Computed values

Formula & Space group & System & Functional & Remark & Result \\
\hline
In$_{3}$GaAl$_{2}$N$_{6}$ & C2, No. 5 & - & GGA-PBEsol & - & atomic volume 12.9 A^3/atom \\
Hf$_{2}$Zr$_{2}$SnS$_{10}$ & C2/m, No. 12 & 2D sheet, 2 monolayers & LDA & - & ionization energy 6.54 eV \\
Pd$_{5}$Al$_{3}$ & Pbam, No. 55 & gold atom occupying a palladium lattice site (AuPd) (next to 5 Al and 7 Pd), 1 in every 20 substituted & r²SCAN+SOC & doubtful: it includes the strain energy of another functional's geometry & ΔE$_{sub}$ 0.73 eV \\
Cu$_{2}$CdSiS$_{2}$Te$_{2}$ & Fmm2, No. 42 & (110) slab, thickness t = 14.4 Å & PET-OMat-S (machine-learned potential) & - & surface energy γ 0.31 J/m² \\
Ga2AlAs2P & F222 & - & OFR2 & doubtful: it includes the strain energy of another functional's geometry & E$_{form}$ -0.02 eV atom⁻¹ \\
Ga$_{3}$BAs$_{4}$ & P1, No. 1 & silicon atom occupying a boron lattice site (SiB), 1 in every 4 substituted & GGA-PBEsol & - & ΔE$_{sub}$ -0.36 eV \\
Ru$_{5}$Pt$_{2}$ & Immm, No. 71 & (010) slab, thickness t = 3.8 Å & HSE06 & - & work function 4.98 eV \\
Nb$_{3}$Au & P4/mmm, No. 123 & (110) slab, thickness t = 9.5 Å & HISS & - & work function 4.38 eV \\
K$_{3}$Ag$_{3}$Sb$_{2}$ & R-3m, No. 166 & neutral antimony vacancy (VSb), 32-atom supercell & GGA-PBEsol & - & calculated largest eigenvalue gap in the neighborhood of the Fermi level 0.956 eV; calculated highest occupied to lowest unoccupied eigenvalue gap 0.000 eV \\
YRhAu$_{2}$ & P4/mmm, No. 123 & - & r²SCAN+SOC & - & density of states within about 0.4 eV of the Fermi energy 0.166 states/eV per atom \\
LiPoO$_{2}$Br & P2$_{1}$/m, No. 11 & (010) slab, thickness t = 8.2 Å & BEEF-vdW & - & ionization energy 6.64 eV \\
CaMgPt$_{2}$Al & I-4m2, No. 119 & (100) slab, thickness t = 6.1 Å & r²SCAN+D3(BJ) & doubtful & density of states within about 0.2 eV of the Fermi energy 0.303 states/eV per atom \\
Ag$_{4}$CuNi$_{4}$ & C2/m, No. 12 & - & r²SCAN & - & theoretical density 9.831 g/cm^3; nearest-neighbor distance averaged over all atoms 2.512 Å; unit-cell edge length a 9.576 Å; unit cell dimension b 2.797 Å; c-axis length 9.836 Å; lattice parameter β (conventional cell) 110.6 ° \\
tungsten ditelluride (WTe$_{2}$) & P-6m2, No. 187 & - & HISS & doubtful & hole effective mass (harmonic mean over directions) 0.504 m₀ \\
NaLiAl$_{2}$Se$_{4}$ & I-4, No. 82 & - & GGA-PBEsol & - & conduction-band effective mass 0.24 m₀ \\
RhCoNiAl$_{3}$ & P4mm, No. 99 & - & MACE-MPA-0 (machine-learned potential) & - & Hill shear modulus 94.34 GPa; Young's modulus (Voigt–Reuss–Hill average) 242.2 GPa; C$_{11}$ 280.5 GPa; C$_{12}$ 141.5 GPa; C$_{13}$ 140.8 GPa; C$_{33}$ 270.1 GPa \\